Simulation summary

Within DFT-r2SCAN, the (10-10) facet of dugganite-type Pb3Zn3V2TeO14 is found to have a surface energy of 0.4 J/m².

Within DFT-r2SCAN, the (11-20) facet of K4MnBr6 (R-3c, #167) is found to have a surface energy of 0.2 J/m².

The (001) facet of iridarsenite (IrAs2) was studied in DFT-r2SCAN, where its surface energy equals 1.3 J/m².

The (211) facet of In2GeTe (I-42d, #122) was studied in r2SCAN+rVV10, where its surface energy equals 0.6 J/m².